Computed values

At the r2SCAN+rVV10 level, the 5-cation-layer free-standing (111) slab of cubic P$\bar{4}$3m ZrO$_{2}$ (at -1.5% biaxial strain, bare, held to its symmetry) (remark: not checked against measurements) shows a xx component of the bulk stress tensor at equal strain (x along the 7.11 Å in-plane cell vector, positive for tension) of -4.06 GPa, a tension-positive in-plane stress of the strain-matched bulk at right angles to the 7.11 Å cell edge of -4.07 GPa and an abs(σ$_{xy}$) of the bulk at equal strain (x ∥ 7.11 Å cell edge, xy = film plane) of 0.01 GPa.